Computed values

Formula & Space group & Case & Method & Density of states within about 0.4 eV of the Fermi energy [states/eV per atom] & Near-E$_{F}$ spin polarization [%] & Maximum local spin moment [Bohr magnetons] \\
\hline
ScMn2AlAs & I4mm & spins ferromagnetic & LDA & 0.737 & 14.92 & 1.785 \\